Within DFT (PBEsol), the band of the bend of OH bonded to B and Hf (mixed with the bend of OH bonded to Hf and Si; the lower in wavenumber of 2 such; one mode per cell) at the reacting site after the step B-O-H* + HfCl4 → B-O-HfCl3* + HCl (earlier: BCl3 binds at O-H and loses Cl as HCl, then H2O replaces the grafted group's Cl with OH, releasing HCl (twice)) on (101)-oriented alpha-cristobalite SiO2 with 4.9 Q3 Si-OH surface sites per nm² (computational cell 1.6 nm² in area) (remark: not checked against measurements; the product may have lower forms) is found to have an IR intensity per cell with the field normal to the surface of 22 km/mol.

The band of the antisymmetric deformation of SiH3 bonded to Si (2 modes per cell) at the reacting site after the step Si2H6(g) → SiH3* + SiH3* (at the two atoms of one dimer (bare Si and bare C)) on otherwise H-terminated Si(001)-2×1 (computational cell 2.4 nm² in area) was studied in r2SCAN+rVV10 (remark: not checked against measurements; the product may have lower forms), where its IR intensity per cell with the field normal to the surface equals 10 km/mol.

Within DFT (PBEsol), the band of the bend of NH bonded to Ru and Si (mixed with the bend of CH bonded to two C and Ru; the higher in wavenumber of 2 such; one mode per cell) at the reacting site after the step N-H* + Ru(EtCp)(dmpd) → N-Ru(EtCp)* + Hdmpd (dmpd = 2,4-dimethylpentadienyl) on β-Si3N4(0001) with 6.0 NH2 and 6.0 NH per nm² (1.5 nm² cell) (remark: not checked against measurements; the product may have lower forms; rough, from few k-points) is found to have an IR intensity per cell summed over both in-plane directions of 8.3 km/mol.